Calculated properties

| Formula | Space group | Method | Result |
|---|---|---|---|
| ThNiRhAl2 | P4/nmm | LDA | density 8.85 g cm⁻³; decomposition energy ΔEd (compound minus competing phases) 58 meV per atom; DOS at the Fermi level 0.67 per eV per atom |
| KSe2 | Fmmm | r2SCAN+rVV10 | density 3.58 g cm⁻³; cohesive energy 2.80 eV/atom; DOS at the Fermi level 0.783 per eV per atom |
| HfGe2 | Fddd | r2SCAN | density 10.19 g cm⁻³; cohesive energy 5.14 eV/atom; DOS at the Fermi level 0.316 per eV per atom |
| Ni2Ir3Zn3 | P4/mmm | r2SCAN | density 14.44 g cm⁻³; decomposition energy ΔEd (compound minus competing phases) 23 meV per atom; cohesive energy 4.56 eV/atom; DOS at the Fermi level 0.39 per eV per atom |
| Li3SF | Pm-3m | r2SCAN | density 2.10 g cm⁻³; decomposition energy ΔEd (compound minus competing phases) 81 meV per atom; cohesive energy 3.81 eV/atom |
| La5Cu3GaSi4BrF | R3m | r2SCAN+rVV10 | density 5.80 g cm⁻³; decomposition energy ΔEd (compound minus competing phases) 32 meV per atom; cohesive energy 5.07 eV/atom; DOS at the Fermi level 0.47 per eV per atom |
| Zr24AsO47 | P1 | r2SCAN | density 5.84 g cm⁻³; decomposition energy ΔEd (compound minus competing phases) 61 meV per atom; cohesive energy 7.41 eV/atom |
| Na3SbO | P-1 | r2SCAN+rVV10 | density 3.22 g cm⁻³; cohesive energy 2.86 eV/atom |